Simulation summary

1. AlF3(a) → AlF2(a) + F(a) on Al-terminated Al3Ta(110) predosed to a coverage of 8.6 C atoms/nm², simulation cell of 1.4 nm² in the surface plane: rev-vdW-DF2 (remark: this method missed its lab check on clean surfaces' barriers; the surface itself rearranges; the layer rearranges into a lower form than its reference; the layer has a lower arrangement that the search missed; counts from the reactant's rearranged layer; the top may be too high, as its layer is in a higher form than the reactant's; may include a further rebuilding of the surface) activation barrier from the adsorbed reactant 0.52 eV
2. SiH3SiH_ads → SiH3_ads + SiH_ads on ScSi(010) (Sc/Si-term., c < a < b): optB88-vdW//rev-vdW-DF2 (remark: the same calculation in rev-vdW-DF2 missed its lab check; the saddle has no imaginary mode on a rigid slab) activation barrier from the adsorbed reactant 0.37 eV
3. decomposition of surface-bound SiHCH3 to surface-bound CH3 and SiH on silicon-terminated Mo5Si3(110): RPBE//rev-vdW-DF2 activation barrier from the adsorbed reactant 1.61 eV
4. loss of the acetylacetonate ligand from Rh(acac)(CO)2* to give Rh(CO)2* + acac* on Rh(211) bearing 5.6 preadsorbed Al per nm², 1.78 nm² cell, acac: acetylacetonate: RPBE//rev-vdW-DF2 (remark: it may split as it lands; the barrier may be too high, as the path starts above the reactants' lowest state; further bonds break past the saddle) activation barrier from the adsorbed reactant 1.27 eV
5. reaction PtO(MeCp)* → PtO* + (MeCp)* on Pt(111): rev-vdW-DF2 (remark: this method missed its lab check; an adsorbate's ring lies on the surface, and has nearly left its metal; the barrier may be far too high, as the path may not begin at the reactant's lowest pose) activation barrier from the adsorbed reactant 0.67 eV
6. reaction Al(CH3)2(Cp)* → Al(CH3)2* + (Cp)* on Al/Cu-terminated η2-CuAl(001) (axes b < c < a): rev-vdW-DF2 (remark: this method missed its lab check) activation barrier from the adsorbed reactant 0.11 eV, energy of the transition state relative to the gas-phase reactant -1.44 eV
7. decomposition of COOH* to CO* + OH* on D0₂₃-structured (I4/mmm) ZrAl3(110) with Al termination: optB88-vdW//rev-vdW-DF2 (remark: the same calculation in rev-vdW-DF2 missed its lab check) activation barrier from the adsorbed reactant 0.84 eV
8. the reaction SiH* → H* + Si* on Co/Si-terminated CoSi2(110): rev-vdW-DF2 (remark: this method missed its lab check) activation barrier from the adsorbed reactant 0.63 eV
9. bond cleavage in adsorbed SiF2I yielding SiFI* + F* on the Mo/Si termination of tetragonal MoSi2(110): optB88-vdW//rev-vdW-DF2 (remark: the same calculation in rev-vdW-DF2 missed its lab check) activation barrier from the adsorbed reactant 0.95 eV
10. the reaction AlCl3* → AlCl2* + Cl* on Al/Ni-terminated NiAl(110) precovered with 2.4 acac per nm², 1.64 nm² cell, acac: acetylacetonate: RPBE//rev-vdW-DF2 (remark: the saddle has no imaginary mode on a rigid slab) activation barrier from the adsorbed reactant 0.35 eV, energy of the transition state relative to the gas-phase reactant 0.28 eV
11. the reaction C2H5* → C2H4* + H* on Si-terminated HfSi(210) (axes b < c < a): rev-vdW-DF2 (remark: this method missed its lab check) activation barrier from the adsorbed reactant 0.43 eV
12. elementary step RuH(PF3)3* → RuH(PF3)2* + PF3* on RuAl(110) with mixed Al/Ru termination: r2SCAN+rVV10//rev-vdW-DF2 (remark: the same calculation in rev-vdW-DF2 missed its lab check; an earlier saddle may be higher; the slab's lower magnetic state isn't used) activation barrier from the adsorbed reactant 0.29 eV